amorphous zirconium silicon oxide (Zr<sub>0.93</sub>Si<sub>0.07</sub>O<sub>2</sub>)
functional: r2SCAN+rVV10
remark: a learned potential made the glass
density: 5.318 g/cm³
Young's modulus: 137 GPa
mean coordination of the cations: 6.36
mean bond length: 2.107 Å
formation energy: -3.61 eV/atom

amorphous Sn68Zn14Hf12Ge6 oxide
functional: r2SCAN+rVV10
remark: a learned potential made the glass
density: 6.724 g/cm³
Young's modulus: 125 GPa
mean coordination of the cations: 5.73
mean bond length: 2.053 Å
formation energy: -1.97 eV/atom

amorphous Hf-Al-O-N (cation ratio Hf:Al = 77:23, N/(N+O) = 0.17)
functional: r2SCAN with HSE06's shift
remark: a learned potential made the glass
theoretical Tauc gap: 4.09 eV
refractive index at 633 nm: 2.158

amorphous Al91Si9 oxide
functional: r2SCAN+rVV10
remark: a learned potential made the glass
density: 3.168 g/cm³
Young's modulus: 160 GPa
mean coordination of the cations: 4.55
mean bond length: 1.798 Å
formation energy: -3.20 eV/atom

amorphous HfAlLaO<sub>x</sub> (Hf:Al:La = 47:32:21)
functional: r2SCAN with HSE06's shift
remark: a learned potential made the glass
theoretical Tauc gap: 5.64 eV
refractive index at 633 nm: 1.961

amorphous Zr36Hf35La29 oxide
functional: r2SCAN with HSE06's shift
remark: a learned potential made the glass
theoretical Tauc gap: 5.25 eV
refractive index at 633 nm: 2.098

amorphous HfTiAlO<sub>x</sub> (Hf:Ti:Al = 36:33:31)
functional: DFT (r2SCAN)
remark: a learned potential made the glass
static dielectric constant: 19.2

amorphous Ge–Te (39 at.% Ge and 61 at.% Te)
functional: r2SCAN+rVV10
remark: a learned potential made the glass
density: 5.524 g/cm³
Young's modulus: 26.4 GPa
formation energy: 0.0580 eV/atom